DFT results

1. trigonal PbGeC2 (space group P3m1, trigonal), at the lattice parameters of PbSiC2: PBEsol mean nearest-neighbour distance 2.029 angstrom, average distance from the Ge site to its 4 nearest neighbors 2.016 angstrom
2. Y3Sc2InN6 (space group Cm), +4.5% shear strain between [100] and [010]: PBEsol mean nearest-neighbour distance 2.266 angstrom, minimum first-shell distance around N 2.230 angstrom, longest N bond length in the first coordination shell 2.469 angstrom
3. CsCl-type LiAg (space group Pm-3m, cubic): PBEsol mean nearest-neighbour distance 2.693 angstrom, unit-cell edge length a 3.109 angstrom, average distance from the Li site to its 8 nearest neighbors 2.693 angstrom [lab value: a = 3.17 Å (β, CsCl type, 298 K)]
4. WSe2, two-dimensional structure, under an in-plane biaxial strain of +2.4%: PBE mean nearest-neighbour distance 2.571 angstrom, thickness t measured between outermost atomic centres 3.730 angstrom, minimum first-shell distance around W 2.536 angstrom, longest W bond length in the first coordination shell 2.853 angstrom
5. cubic CsRbZrCl6 (space group F-43m, cubic), uniaxially strained by +1.6% along [110], zero transverse strain: PBE mean nearest-neighbour distance 2.767 angstrom, minimum first-shell distance around Cs 3.753 angstrom, longest Cs bond length in the first coordination shell 3.811 angstrom
6. tetragonal CaSrSn2O6 (space group P4/mmm, tetragonal), at the lattice parameters of CaSrTi2O6: PBE mean nearest-neighbour distance 2.114 angstrom, average distance from the Sn site to its 6 nearest neighbors 1.957 angstrom
7. rhombohedral ordered KCl0.5Br0.5 (space group R-3m, rhombohedral), ε_biax = -3% in the (0001) plane, all other strains zero: PBEsol mean nearest-neighbour distance 3.098 angstrom, minimum first-shell distance around K 3.071 angstrom, longest K bond length in the first coordination shell 3.178 angstrom
8. TaCo6Ge6 (space group P6/mmm), +2% uniaxial strain along [1-100], other dimensions held: PBE mean nearest-neighbour distance 2.457 angstrom, minimum first-shell distance around Ta 2.597 angstrom, longest Ta bond length in the first coordination shell 3.195 angstrom
9. rhombohedral SnGe2N4 (space group R3m, rhombohedral), sheared by +3.6% between the [1-100] and [11-20] axes: PBEsol mean nearest-neighbour distance 1.974 angstrom, minimum first-shell distance around N 1.903 angstrom, longest N bond length in the first coordination shell 2.143 angstrom
10. SnPbSSe, two-dimensional structure, under an in-plane biaxial strain of -1.5%: LDA mean nearest-neighbour distance 2.667 angstrom, thickness t measured between outermost atomic centres 2.873 angstrom, minimum first-shell distance around S 2.649 angstrom, longest S bond length in the first coordination shell 2.728 angstrom
11. Al2AsSb (space group R3m), +3.6% shear strain between [0001] and [1-100]: PBEsol mean nearest-neighbour distance 2.516 angstrom, minimum first-shell distance around As 2.466 angstrom, longest As bond length in the first coordination shell 2.541 angstrom
12. ZrMoS4, two-dimensional structure, under an in-plane biaxial strain of +2.4%: PBE mean nearest-neighbour distance 2.478 angstrom, thickness t measured between outermost atomic centres 3.128 angstrom, minimum first-shell distance around S 2.455 angstrom, longest S bond length in the first coordination shell 2.657 angstrom
13. tetragonal YScPb (space group I4/mmm, tetragonal), at the lattice parameters of YScGe: PBE mean nearest-neighbour distance 2.974 angstrom, average distance from the Pb site to its 9 nearest neighbors 3.016 angstrom
14. rhombohedral CaZnFe4O8 (space group R3m, rhombohedral), -1.5% uniaxial strain parallel to [1-100]: PBE (remark: doubtful: the cells may differ in a second way, such as a distortion that only some of them made, so their differences needn't come from the stated change) mean nearest-neighbour distance 1.961 angstrom, minimum first-shell distance around Fe 1.908 angstrom, longest Fe bond length in the first coordination shell 2.275 angstrom, average Poisson strain 0.625 %
15. WReSSe3, two-dimensional structure: PBEsol mean nearest-neighbour distance 2.439 angstrom, thickness t measured between outermost atomic centres 3.441 angstrom, unit-cell edge length a 3.169 angstrom, length of lattice vector b 5.654 angstrom, average distance from the Re site to its 6 nearest neighbors 2.488 angstrom
16. orthorhombic Hf3ZrTiN5 (space group Imm2, orthorhombic), sheared by +2.25% between the [010] and [100] axes: PBE mean nearest-neighbour distance 2.227 angstrom, minimum first-shell distance around Ti 2.186 angstrom, longest Ti bond length in the first coordination shell 2.252 angstrom